Calculated properties

wurtzite AlN in P63mc, P on Al's site, charge +1, spin 1/2, about Cs symmetry, nucleus: Al with 4 N at 1.88 to 1.90 Å, 5.18 Å from the atom with the most spin, mean of 2 alike / DD-PBE0 on HSE06 geometries (remark: this charge is never the stable one) / e²qQ/h of ²⁷Al 1.83 MHz / ∫(ρ↑ − ρ↓) dV over the atom's Voronoi cell 0.003 electrons
alpha-Al2O3, C(i), charge +1, spin 1/2, about C1 symmetry, nucleus: Al with 5 O at 1.80 to 2.06 Å and 1 C at 1.86 Å, 1.86 Å from the atom with the most spin / PBEsol on HSE06 geometries (remark: this charge is never the stable one) / e²qQ/h of ²⁷Al -18.8 MHz / ∫(ρ↑ − ρ↓) dV over the atom's Voronoi cell 0.011 electrons